Computed values

crystal & functional & remark & reaction energy with each species adsorbed separately [eV] \\
\hline
surface step ZrI_ads → Zr_ads + I_ads on D0_23-ZrAl3(110) (Al-terminated) & rev-vdW-DF2 & this method puts whole depositions too far uphill & 0.62 \\